Calculated properties

[Boltzmann equation in PET-MAD, on a structure that the potential relaxed and DFT didn't] monoclinic ScGaO3 (space group C2/m, no. 12), temperature: 300, grain: 20: mean LTC in 20 nm grains at room temperature from Boltzmann transport calculations using a machine-learned force field = 6.98 W/mK
[r2SCAN meta-GGA] orthorhombic LaNiH4(110) slab (space group Cmcm, no. 63), spin-restricted: vacuum work function = 3.69 eV
[r2SCAN meta-GGA] ThGe (space group Fm-3m): net magnetization = 0.00 Bohr magnetons per atom
[Ziman's formula (on r²SCAN's electron-phonon coupling, with PBEsol's spin-orbit correction)] HfTaMoTc (space group F-43m), spin-orbit: if heavy: d ln ρe-ph/dT at room temperature (r2SCAN, SOC-corrected where applicable) = 0.366 % per K
[r²SCAN+rVV10] monoclinic K2MoO4(100) slab (space group C2/m, no. 12): surface energy per unit area = 0.37 J/m^2
[r2SCAN meta-GGA] tetragonal Lu2Ir5InB2 (space group P4/mbm, no. 127): rigidity modulus = 99 GPa, elastic modulus = 258 GPa
[AMSET without the carriers' screening of phonons (r²SCAN's bands fitted to HSE06's, with spin-orbit coupling)] ZnSb2 (space group Pna21), temperature: 900, bands: hse06, carriers: electrons, doping: 19: Fröhlich scattering rate for electrons in the pristine material at 900 K = 24.8 per ps, AMSET thermopower at n = 10¹⁹ cm⁻³ and T = 900 K = -435 uV/K
[an independent-particle absorption spectrum (r²SCAN+rVV10, shifted to HSE06's gap)] tetragonal CsGa2SbTe2 (space group P-4m2, no. 115): computed absorption onset relative to the band gap = 0.15 eV, birefringence at a wavelength of 589 nm = 0.135, n(589 nm) = 3.25
[r2SCAN meta-GGA] orthorhombic BaLaNb2O3N3(210) slab (space group Pmc21, no. 26): surface energy per unit area = 1.06 J/m^2
[r2SCAN meta-GGA] Co3Si8 (space group Pm-3m): volumetric mass density = 4.58 g/cm3, energy relative to competing phases = 103 meV/atom, atomisation energy per atom = 4.91 eV/atom, density of states at the Fermi level = 0.30 per eV per atom
[r2SCAN meta-GGA] Ca2ScTaO6 (space group P-1): bulk modulus B0 = 162 GPa
[r2SCAN meta-GGA] Cs4BaSr3As4O12 (space group P3): net magnetization = 0.00 Bohr magnetons per atom